Task: estimate the SCAN+rVV10 result for AlV$_{2}$ (Cmcm, orthorhombic).
Answer: density of states within about 0.2 eV of the Fermi level 0.835 states/eV per atom

Task: estimate the optB86b-vdW result for AgLiMgO2 (C2/m) (on the lattice of KLiMgO2).
Answer: density of states within about 0.2 eV of the Fermi level 0.166 states/eV per atom

Task: estimate the vdW-DF2 result for LaNi$_{4}$Sr (F-43m, cubic).
Answer: density of states within about 0.2 eV of the Fermi level 0.913 states/eV per atom

Q: What does DFT (PBEsol) give for GaHfPt$_{2}$ (P6$_{3}$/mmc, hexagonal)?
A: The density of states within about 0.2 eV of the Fermi level is 0.422 states/eV per atom.

Q: What does BEEF-vdW give for CTiZr$_{2}$ (P-6m2, hexagonal)?
A: The density of states within about 0.2 eV of the Fermi level is 0.662 states/eV per atom.

Q: What does HSEsol give for ScZrN (P-6m2)?
A: The density of states within about 0.2 eV of the Fermi level is 0.214 states/eV per atom, the shear modulus (Hill average) is 77.61 GPa, the Young's modulus (Hill average) is 195.3 GPa, the elastic constant C11 is 317.8 GPa, the elastic constant C12 is 85.88 GPa and the elastic constant C13 is 44.19 GPa.

Q: What does r2SCAN meta-GGA give for CGaHfNb (P-3m1, trigonal)?
A: The density of states within about 0.2 eV of the Fermi level is 0.287 states/eV per atom.

Task: estimate the HSE06 hybrid DFT result for InGaNSb (P21/m).
Answer: density of states within about 0.2 eV of the Fermi level 0.198 states/eV per atom

Q: What does DFT-LDA give for RuPtNi2Ge2 (P4mm)?
A: The density of states within about 0.2 eV of the Fermi level is 0.884 states/eV per atom and the largest spin moment on one atom is 0.000 μB.

Task: estimate the PBEsol+SOC result for Mn$_{5}$Pt (Cmmm, orthorhombic) (remark: doubtful).
Answer: density of states within about 0.2 eV of the Fermi level 1.572 states/eV per atom, largest spin moment on one atom 0.523 μB and largest orbital moment on one atom, in size 0.014 μB

Q: What does DFT (PBEsol) give for Ag$_{2}$As$_{3}$CuSr$_{3}$ (R32, rhombohedral) ((10-10)-plane biaxial strain: -3%)?
A: The density of states within about 0.2 eV of the Fermi level is 0.185 states/eV per atom, the energy relative to the unstrained cell is 16.29 meV/atom and the mean in-plane stress, positive in tension is -3.913 GPa.

Q: What does HISS give for Al$_{3}$Hf$_{3}$PtSi$_{2}$ (P-62m, hexagonal)?
A: The density of states within about 0.2 eV of the Fermi level is 0.558 states/eV per atom.

Q: What does r2SCAN+SOC give for Nb4TiMo (P-3m1)?
A: The density of states within about 0.2 eV of the Fermi level is 1.233 states/eV per atom.

Task: estimate the optB88-vdW result for AgCdScY (F-43m, cubic).
Answer: density of states within about 0.2 eV of the Fermi level 1.041 states/eV per atom and mean Fermi velocity 3.106 10⁵ m/s

Task: estimate the PBEsol+SOC result for CsZn4BiAs2 (P4/mmm) (+1% uniaxial strain along [001]).
Answer: density of states within about 0.2 eV of the Fermi level 0.126 states/eV per atom

Task: estimate the r2SCAN meta-GGA result for ordered Mg$_{0.6}$Zn$_{0.2}$Cd$_{0.2}$ (Imm2, orthorhombic) (external pressure of 1 GPa).
Answer: density of states within about 0.2 eV of the Fermi level 0.275 states/eV per atom